Calculated properties

Within HSE06 ΔSCF on r2SCAN+rVV10 geometries, a C atom (bonded to N and 3 C; C-N 1.51 Å, C-C 1.52 to 1.53 Å) of intact adsorbed SiH2(NHtBu)2 on clean β-Si3N4(0001) surface (adsorbed at an areal density of 0.67/nm²) (remark: its lab check passed, but had no case like this; the surface is metastable, as it has a lower form; partly dissociated, with a bond stretched by over 18%; at best metastable, as a reacted form is lower) is found to have a core-level C 1s binding energy (from the vacuum level of the adsorbate-free surface, calibrated to one measured line) of 291.69 eV.
Within HSE06 ΔSCF on r2SCAN+rVV10 geometries, a C atom (bonded to 2 H, N and C; one of 4 alike) of intact adsorbed SiH2(NEt2)2 on hydroxylated monoclinic HfO2(-111), with 2.3 terminal OH and 2.3 bridging OH per nm² (coverage 0.57 per nm²) (remark: its lab check passed, but had no case like this) is found to have a core-level C 1s binding energy (from the vacuum level of the adsorbate-free surface, calibrated to one measured line) of 290.21 eV.
Within HSE06 ΔSCF on r2SCAN+rVV10 geometries, a C atom (in a molecule with no bond to the surface; bonded to 2 H, N and C; one of 8 alike) of intact adsorbed Hf(NEt2)4 on silylated SiO2 (α-cristobalite, (101) face) with 2.4 –OSi(CH₃)₃ and 2.4 residual OH per nm² (adsorbed at an areal density of 0.61/nm²) (remark: its lab check passed, but had no case like this; one of several forms of this termination) is found to have a core-level C 1s binding energy (from the vacuum level of the adsorbate-free surface, calibrated to one measured line) of 290.04 eV.